Formula  Symmetry  System  Method  Result
HfPd9Sn2  P4/mmm  -  DFT (PBEsol)  near-Fermi-level density of states (DOS, window half-width ≈ 0.4 eV) 0.280 states/eV per atom; G_H 77.35 GPa; polycrystalline Young's modulus (Hill) 203.8 GPa; elastic tensor component C11 264.5 GPa; elastic tensor component C12 149.8 GPa; elastic tensor component C13 145.4 GPa
MoAu4  C2/m  +2% biaxial strain in the (010) plane, other dimensions held  DFT (PBEsol)  near-Fermi-level density of states (DOS, window half-width ≈ 0.4 eV) 0.806 states/eV per atom; maximum spin magnetic moment on a single atom 1.540 μB; average in-plane stress (σ_xx + σ_yy)/2 (tensile > 0) 6.596 GPa
hexagonal Hf₅Al₄  P6₃/mcm  -  vdW-DF3-opt2  near-Fermi-level density of states (DOS, window half-width ≈ 0.4 eV) 0.812 states/eV per atom
tetragonal Cr₅B₃  I4/mcm  +1.5% biaxial strain in the (001) plane, other dimensions held  HSE06 hybrid DFT  near-Fermi-level density of states (DOS, window half-width ≈ 0.4 eV) 0.529 states/eV per atom; E(ε) − E(0) 9.475 meV atom⁻¹; average in-plane stress (σ_xx + σ_yy)/2 (tensile > 0) 11.02 GPa
tetragonal Fe₅Si₇  I4mm  -  r2SCAN meta-GGA  near-Fermi-level density of states (DOS, window half-width ≈ 0.4 eV) 0.523 states/eV per atom; electron spin polarization in an energy window around E_F -57.84 %; maximum spin magnetic moment on a single atom 1.426 μB
orthorhombic InRuO₃  Pnma  -  DFT (PBEsol)  near-Fermi-level density of states (DOS, window half-width ≈ 0.4 eV) 0.579 states/eV per atom; electron spin polarization in an energy window around E_F -28.01 %; maximum spin magnetic moment on a single atom 0.688 μB
orthorhombic Pb₂CdSnS₄  Imm2  -  r2SCAN meta-GGA  near-Fermi-level density of states (DOS, window half-width ≈ 0.4 eV) 0.041 states/eV per atom; configurational energy (P4mm ordering taken as zero) 7.387 meV atom⁻¹
orthorhombic IrCo₅Ni  Cmmm  +2% biaxial strain in the (100) plane  DFT (PBEsol)  near-Fermi-level density of states (DOS, window half-width ≈ 0.4 eV) 1.268 states/eV per atom; electron spin polarization in an energy window around E_F -37.35 %; maximum spin magnetic moment on a single atom 1.716 μB; E(ε) − E(0) 7.823 meV atom⁻¹; average in-plane stress (σ_xx + σ_yy)/2 (tensile > 0) 5.436 GPa
tetragonal MgHfRh₄Zn₂  I4mm  -  OFR2  near-Fermi-level density of states (DOS, window half-width ≈ 0.4 eV) 0.367 states/eV per atom
IrCo3Ni  Imm2  +1% biaxial strain in the (010) plane  DFT (PBEsol)  near-Fermi-level density of states (DOS, window half-width ≈ 0.4 eV) 1.330 states/eV per atom; maximum spin magnetic moment on a single atom 1.626 μB; E(ε) − E(0) 2.382 meV atom⁻¹; average in-plane stress (σ_xx + σ_yy)/2 (tensile > 0) 3.442 GPa
La12Sn3Al  P4/mmm  on the lattice of La12Zn3Al  r2SCAN+SOC  near-Fermi-level density of states (DOS, window half-width ≈ 0.4 eV) 1.113 states/eV per atom
orthorhombic TiNb₂MoS₈  Imm2  -  TM  near-Fermi-level density of states (DOS, window half-width ≈ 0.4 eV) 0.642 states/eV per atom